[PBEsol on rescaled r2SCAN geometries] Cu (Fm-3m, No. 225), freestanding 0.72-nm-thick (100)-oriented thin film, slab of 4 atomic layers, ordered O adlayer (7.8 atoms/nm²) on the top surface (remark: not checked against measurements): adsorption energy per O atom relative to ½ O2 (negative = bound, no ZPE) = -2.03 eV
[RPBE on rescaled r2SCAN geometries] MoSi2 (I4/mmm, No. 139), freestanding 1.81-nm-thick (110)-oriented thin film, slab of 8 atomic layers, ordered O adlayer (5.6 atoms/nm²) on the top surface (remark: not checked against measurements): adsorption energy per O atom relative to ½ O2 (negative = bound, no ZPE) = -2.81 eV
[r²SCAN] Rh (Fm-3m, No. 225), freestanding 1.14-nm-thick (100)-oriented thin film, slab of 6 atomic layers, ordered O adlayer (6.9 atoms/nm²) on the top surface (remark: not checked against measurements): adsorption energy per O atom relative to ½ O2 (negative = bound, no ZPE) = -1.96 eV
[RPBE on rescaled r2SCAN geometries] TiSi2 (Fddd), free-standing 1.07 nm thick (001) film, with a the shortest axis and c the longest, 5 atomic layers, with 5.1 O atoms/nm² adsorbed in an ordered layer on the top face (remark: not checked against measurements): adsorption energy per O atom relative to ½ O2 (negative = bound, no ZPE) = -3.13 eV
[r²SCAN] AlNi (Pm-3m, No. 221), freestanding 0.72-nm-thick (100)-oriented thin film, thickness 5 atomic layers, two Al-terminated surfaces, plus an ordered top-side O adlayer, areal density 6.1 at./nm² (remark: not checked against measurements): adsorption energy per O atom relative to ½ O2 (negative = bound, no ZPE) = -4.00 eV
[RPBE on rescaled r2SCAN geometries] ScAl3 (Pm-3m, No. 221), freestanding 0.72-nm-thick (110)-oriented thin film, thickness 5 atomic layers, two Al-terminated surfaces, plus an ordered top-side O adlayer, areal density 4.2 at./nm² (remark: not checked against measurements): adsorption energy per O atom relative to ½ O2 (negative = bound, no ZPE) = -4.01 eV
[r²SCAN] CoSi2 (Fm-3m, No. 225), freestanding 1.84-nm-thick (111)-oriented thin film, slab of 18 atomic layers cleaved to leave Si 0.77 Å above the underlying Co plane on each face, upper face carrying an ordered array of 8.2 O adatoms per nm² (remark: not checked against measurements): adsorption energy per O atom relative to ½ O2 (negative = bound, no ZPE) = -2.57 eV